Computed values

Within HSE06, of the electrons alone, at long wavelengths, β-Si3N4 is found to have a birefringence Δn of 0.023 and a refractive index of 1.983. When it is measured, the refractive index is 2.05 (β, at 589 nm, least principal value, depends strongly on additives or impurities).
The (10-11) surface of actinium gallium nitride (AcGaN) [R-3m] was studied in r2SCAN+rVV10, where its WF equals 3.55 eV.
Within r2SCAN+U, bismuth manganese oxide (BiMn2O6) [P-31m] is found to have a maximum atomic magnetic moment μ_max of 2.56 μ_B, a magnetization of 0.00 T and a ferromagnetic stabilization energy relative to the lowest competing magnetic order of -11 meV per magnetic atom.
scandium titanium nitride (ScTi9N9) [P-1] was studied in r2SCAN meta-GGA, where its average interband ε2 from 800 to 2500 nm equals 53.6, its average C_abs/V of a small sphere in water (λ = 700–1350 nm) equals 3.9 μm² per μm³ and its average C_abs/V of a small sphere in water (λ = 400–700 nm) equals 34.9 μm² per μm³.
TlHPO3 [P21/c] was studied in r2SCAN+rVV10, where its mass per unit volume equals 5.40 g/cm³, its ΔE vs. competing phases equals 42 meV/atom and its atomization energy per atom equals 4.44 eV atom⁻¹.
mercury zinc sulfide (Hg2ZnS3) [Cmc21] was studied in strained cells' stresses (r2SCAN), where its longitudinal elastic stiffness given to AMSET equals 91 GPa.
Within r2SCAN meta-GGA, the (010) surface of cesium magnesium sulfide (Cs2MgS2) [Ibam] is found to have a surface energy of 0.17 J/m2.
Within r2SCAN+U, thallium manganese sulfide (TlMn2S4) [P2/m] is found to have a shear elastic modulus of 16 GPa and a Young's modulus (Y) of 41 GPa.
intermetallic RuSn2 [I4/mcm] was studied in r2SCAN, with independent particles, where its thin-film extinction coefficient (k) at λ = 193 nm equals 2.76, its real part of the film's complex refractive index at 193 nm equals 1.33 and its layer thickness d (OD = 3, λ = 193 nm) equals 39 nm.
a (010)-oriented intermetallic Fe5Sn surface [Cmmm] was studied in r2SCAN+rVV10, where its WF equals 4.53 eV.
Within r2SCAN meta-GGA, intermetallic La3Sn4 [Cmcm] is found to have a mass per unit volume of 6.75 g/cm³, a ΔE vs. competing phases of -1 meV/atom, an atomization energy per atom of 4.41 eV atom⁻¹ and a DOS at the Fermi level of 0.40 per eV per atom.
tetragonal BiOCl [P4/nmm] was studied in rev-vdW-DF2, where its magnetic moment per atom equals 0.00 μB/atom.
Within r2SCAN meta-GGA, ScHf4C5 [R-3m] is found to have a ΔEf of -0.94 eV atom⁻¹.
Within r2SCAN meta-GGA, intermetallic ThCo2Al10 [Cmcm] is found to have a width of the hyperbolic energy window of 0.00 eV, a chroma √(a*² + b*²) of 1, a perceptual lightness L* of 82, an a* value of 0.00, a CIELAB b* of 1 and a minimum principal-axis plasma energy ħω_p,min of 2.81 eV.
CoAs2 [P21/c] was studied in r2SCAN+rVV10, where its shear elastic modulus equals 107 GPa and its Young's modulus (Y) equals 258 GPa.
Sc6CP2 [P21/c] was studied in DFT (PBEsol), where its mean atomic volume equals 17.9 A^3/atom.